We ran r2SCAN+rVV10 on K2Se5 (potassium pentaselenide) (space group P212121) and found that its bulk modulus B0 is 18 GPa. We ran an optimally tuned hybrid on Nd2Zr2O7 (space group Fd-3m) (remark: 4f levels left out) and found that its theoretical electronic band gap is 5.78 eV.